Computed values

- amorphous SiO2 with 4.1 OH/nm², band of the O-H stretch of hydrogen-bonded OH bonded to Si (the higher in wavenumber of 2 such; one mode per cell) at the reacting site after the step O-H* + O-Ru(C5H5)* → (O)2Ru* + CpH (earlier: RuCp2 binds at O-H and loses Cp as CpH), supercell cross-section 1.5 nm²: PBEsol (remark: one small patch, and a learned potential made the glass; the product may have lower forms) average length of the bonds undergoing the stretching vibration 0.986 Å
- amorphous InGaZnO4 with 6.9 OH/nm², band of the Ga-O stretch of OH bonded to Ga (the higher in wavenumber of 2 such; one mode per cell) at the reacting site before the step O-H* + MoO2Cl2 → O-MoO2Cl* + HCl, supercell cross-section 1.2 nm²: r2SCAN+rVV10 (remark: one small patch, and a learned potential made the glass) average length of the bonds undergoing the stretching vibration 1.789 Å, k_∥ (Cartesian, interatomic, along the bond) 19.8 eV/Å²